DFT results

Si-site Cr (Cr_Si) in alpha-quartz silicon(IV) oxide (charge -2, spin 2, about C2 symmetry, nucleus: O with 2 Si at 1.59 to 1.64 Å, 4.34 Å from the atom with the most spin, mean of 2 alike) was studied in DD-PBE0 on HSE06 geometries, where its ¹⁷O Fermi contact term equals -0.46 MHz, its anisotropic part b of the ¹⁷O hyperfine interaction (A∥ = a_iso + 2b) equals -0.16 MHz, its ¹⁷O quadrupole coupling constant equals -4.88 MHz and its ∫(ρ↑ − ρ↓) dV over the atom's Voronoi cell equals 0.002 electrons.
C on O's site next to C on O's site in monoclinic HfO2 in P21/c (charge +1, spin 1/2, on the O site with 3 Hf at a mean 2.08 Å and the O site with 3 Hf at a mean 2.08 Å, about C1 symmetry, nucleus: O with 4 Hf at 2.10 to 2.29 Å, 3.63 Å from the atom with the most spin) was studied in hybrid DFT (HSE06), where its ¹⁷O Fermi contact term equals -4.88 MHz, its anisotropic part b of the ¹⁷O hyperfine interaction (A∥ = a_iso + 2b) equals -1.87 MHz, its ¹⁷O quadrupole coupling constant equals 0.74 MHz, its η equals 0.67, its ∫(ρ↑ − ρ↓) dV over the atom's Voronoi cell equals 0.016 electrons and its s-projected spin magnetization within the atom's PAW sphere equals 0.001 electrons.
Within PBEsol on HSE06 geometries, Al-site Zn (Zn_Al) in alpha-aluminum(III) oxide in R-3c (charge +1, spin 1, about C3 symmetry, nucleus: O with 4 Al at 1.87 to 1.99 Å, 2.63 Å from the atom with the most spin, mean of 3 alike) is found to have a ¹⁷O Fermi contact term of -2.05 MHz, an anisotropic part b of the ¹⁷O hyperfine interaction (A∥ = a_iso + 2b) of -5.03 MHz, a ¹⁷O quadrupole coupling constant of 1.33 MHz and a ∫(ρ↑ − ρ↓) dV over the atom's Voronoi cell of 0.063 electrons.